When Cd2Zn4SeS5 in P1 (uniaxially strained by +1% along [001]) is calculated with SevenNet-l3i5+D3(BJ) (machine-learned potential), the volume is 21.8 Å³ per atom.
We ran PET-OMat-S (machine-learned potential) on Rb3Na2I5 in Immm and found that its volume is 43.5 Å³ per atom.